Formula & Space group & System & Method & Remark & Result & experiment \\
\hline
L12 FePd3 & - & - & r2SCAN & - & electronic DOS in a window of about ±0.2 eV centered on the Fermi energy 0.545 states/eV per atom; DOS spin polarization near EF -49.16 %; largest single-site spin moment (m_max) 3.579 Bohr magnetons & ordered moment = 3.1 μB (ordered, for Fe) \\
trigonal BaSi2 & P-3m1 & ε_biax = +0.75% in the (10-10) plane & r2SCAN+rVV10+SOC & - & electronic DOS in a window of about ±0.2 eV centered on the Fermi energy 0.288 states/eV per atom; ⟨vF⟩ 5.667 10⁵ m/s; E(ε) − E(0) 0.681 meV atom⁻¹; average in-plane normal stress (+ tensile, − compressive) 0.713 GPa & - \\
ScWB2 & Amm2 & - & N12 & - & electronic DOS in a window of about ±0.2 eV centered on the Fermi energy 0.351 states/eV per atom; ⟨vF⟩ 4.700 10⁵ m/s & - \\
cubic Ba2ZnSbO6 & Fm-3m & - & HSE06 & - & electronic DOS in a window of about ±0.2 eV centered on the Fermi energy 0.845 states/eV per atom & - \\
tetragonal Sr2AgAu4Sb3 & P-4m2 & - & HSE06 & - & electronic DOS in a window of about ±0.2 eV centered on the Fermi energy 0.245 states/eV per atom & - \\
cubic SrCa3Cu & Pm-3m & fixed SrCa3Pt cell & r2SCAN & doubtful & electronic DOS in a window of about ±0.2 eV centered on the Fermi energy 1.065 states/eV per atom & - \\
ZnAs & P-1 & - & mBEEF & - & electronic DOS in a window of about ±0.2 eV centered on the Fermi energy 0.044 states/eV per atom & - \\
orthorhombic Zr3SiO & Cmcm & - & LDA & - & electronic DOS in a window of about ±0.2 eV centered on the Fermi energy 0.377 states/eV per atom & - \\
tetragonal AlIrZn2 & I-4m2 & - & r2SCAN-L & - & electronic DOS in a window of about ±0.2 eV centered on the Fermi energy 0.309 states/eV per atom; ⟨vF⟩ 6.040 10⁵ m/s & - \\
tetragonal AgAl & P4mm & - & AM05 & - & electronic DOS in a window of about ±0.2 eV centered on the Fermi energy 0.341 states/eV per atom & - \\
tetragonal WMoRu2 & P4/mmm & - & LDA & - & electronic DOS in a window of about ±0.2 eV centered on the Fermi energy 0.995 states/eV per atom; ⟨vF⟩ 5.362 10⁵ m/s & - \\
CuGaO2 & I-42d & - & EV93 & - & electronic DOS in a window of about ±0.2 eV centered on the Fermi energy 0.540 states/eV per atom & - \\
cubic La4O & Pm-3m & ε_biax = -2.4% in the (110) plane & r2SCAN+D4 & - & electronic DOS in a window of about ±0.2 eV centered on the Fermi energy 1.028 states/eV per atom; E(ε) − E(0) 10.44 meV atom⁻¹; average in-plane normal stress (+ tensile, − compressive) -2.549 GPa & - \\
hexagonal Mo3Co2Ni & P-6m2 & fixed Mo3Ru2Ni cell & PBEsol & - & electronic DOS in a window of about ±0.2 eV centered on the Fermi energy 1.103 states/eV per atom; DOS spin polarization near EF -11.83 %; largest single-site spin moment (m_max) 0.665 Bohr magnetons & - \\
orthorhombic AgCu3 & Cmmm & - & LDA & - & electronic DOS in a window of about ±0.2 eV centered on the Fermi energy 0.290 states/eV per atom; ⟨vF⟩ 10.03 10⁵ m/s & - \\
trigonal PdAuIn2 & P-3m1 & ε_biax = +1.5% in the (0001) plane & r2SCAN & - & electronic DOS in a window of about ±0.2 eV centered on the Fermi energy 0.396 states/eV per atom; ⟨vF⟩ 9.743 10⁵ m/s; E(ε) − E(0) 4.128 meV atom⁻¹; average in-plane normal stress (+ tensile, − compressive) 2.033 GPa & - \\
LuPtGe3 & I4mm & on the lattice of LaPtGe3 & MS2 & - & electronic DOS in a window of about ±0.2 eV centered on the Fermi energy 0.304 states/eV per atom & - \\
cubic RuCuAl2 & Fm-3m & - & PBEsol & - & electronic DOS in a window of about ±0.2 eV centered on the Fermi energy 0.403 states/eV per atom; ⟨vF⟩ 6.894 10⁵ m/s; G_VRH 56.51 GPa; polycrystalline Young's modulus (Hill) 153.1 GPa; C11 201.0 GPa; C12 162.5 GPa & - \\
trigonal Sc6O & P-31m & -4.5% strain applied along the [0001] axis & optB88-vdW & - & electronic DOS in a window of about ±0.2 eV centered on the Fermi energy 1.381 states/eV per atom; E(ε) − E(0) 15.00 meV atom⁻¹; uniaxial tensile stress (negative in compression) -5.261 GPa & - \\
Ta3Au & P4/mmm & - & OFR2 & - & electronic DOS in a window of about ±0.2 eV centered on the Fermi energy 0.905 states/eV per atom; ⟨vF⟩ 3.610 10⁵ m/s & - \\
W2IrNi & Pmmm & on the lattice of W2IrPt & WC & - & electronic DOS in a window of about ±0.2 eV centered on the Fermi energy 0.800 states/eV per atom; ⟨vF⟩ 3.449 10⁵ m/s & - \\
rhombohedral Nb2W5 & R-3m & - & r2SCAN+SOC & - & electronic DOS in a window of about ±0.2 eV centered on the Fermi energy 0.371 states/eV per atom & - \\
trigonal LaY2NC2 & P-3m1 & ε_biax = -2% in the (0001) plane & r2SCAN & - & electronic DOS in a window of about ±0.2 eV centered on the Fermi energy 1.055 states/eV per atom; E(ε) − E(0) 10.62 meV atom⁻¹; average in-plane normal stress (+ tensile, − compressive) -5.101 GPa & - \\
tetragonal Ti2Ta5Hf & I4/mmm & - & optB88-vdW & - & electronic DOS in a window of about ±0.2 eV centered on the Fermi energy 1.774 states/eV per atom & - \\
hexagonal Sb2Te & P-3m1 & +1.5% biaxial strain in the (10-10) plane & HSE06+D3(BJ) & - & electronic DOS in a window of about ±0.2 eV centered on the Fermi energy 0.065 states/eV per atom; E(ε) − E(0) 2.770 meV atom⁻¹; average in-plane normal stress (+ tensile, − compressive) 1.026 GPa & - \\
tetragonal PdMn8 & I4/mmm & fixed PdNi8 cell & HISS & - & electronic DOS in a window of about ±0.2 eV centered on the Fermi energy 0.565 states/eV per atom & - \\
orthorhombic TaNb3Au2 & Amm2 & - & LDA & - & electronic DOS in a window of about ±0.2 eV centered on the Fermi energy 0.652 states/eV per atom & - \\
Hf2W3 & R-3m & on the lattice of Ti2W3 & PBEsol & - & electronic DOS in a window of about ±0.2 eV centered on the Fermi energy 0.797 states/eV per atom & - \\
Mg4Al & Immm & - & optB88-vdW & - & electronic DOS in a window of about ±0.2 eV centered on the Fermi energy 0.406 states/eV per atom & - \\
tetragonal HfZrZnIn & I4/mmm & under 10 GPa pressure & r2SCAN & - & electronic DOS in a window of about ±0.2 eV centered on the Fermi energy 0.728 states/eV per atom & - \\
tetragonal SrMg2InSn & I4mm & shear strain of +5.4% between the [110] and [001] directions & optB88-vdW & - & electronic DOS in a window of about ±0.2 eV centered on the Fermi energy 0.273 states/eV per atom; E(ε) − E(0) 7.316 meV atom⁻¹; shearing stress (τ) 1.509 GPa & - \\
cubic TiAgCu4 & F-43m & shear strain of +4.5% between the [001] and [110] directions & r2SCAN & - & electronic DOS in a window of about ±0.2 eV centered on the Fermi energy 0.650 states/eV per atom; E(ε) − E(0) 6.687 meV atom⁻¹; shearing stress (τ) 3.518 GPa & - \\